crystal; symmetry; system; method; remark; result; observed
monoclinic ordered Zr₀.₅Ti₀.₅O₂; P2₁/m; (010) surface, 5.4 Å film; PBEsol; -; ionization potential 7.36 eV; -
MnPTe₃; -; germanium incorporated on the phosphorus sublattice in a sheet, 1 in 6; r²SCAN; doubtful: it includes the strain energy of another functional's geometry; substitution energy -0.57 eV; -
orthorhombic PdRb₂Te₂; Immm; (100) surface, 7.9 Å film; SevenNet-l3i5 (machine-learned potential); -; surface energy 0.34 J/m²; -
rhombohedral AgInTe₂; R3m; (112̄0) surface, 4.7 Å film; WC; -; electron affinity 3.86 eV; -
1T-PtSe₂; P3̄m1; free-standing 2D crystal, 3 layers; PBE+D3(BJ); -; density of states at the Fermi level 0.175 states/eV per atom; -
rhombohedral GaSbSe₂Te; R3m; -; PBE+D4; -; energy of formation -0.29 eV per atom; -
monoclinic Au₂ClI₅Rb₂; Cm; -; PBEsol; -; energy of formation -0.88 eV per atom; -
2H-Te₂W; P6₃/mmc; -; rev-vdW-DF2; -; energy of formation -0.04 eV per atom; Te2W (Pmn21): formation enthalpy = -38 kJ/mol (single crystal, 298.15 K, fluorine combustion calorimetry)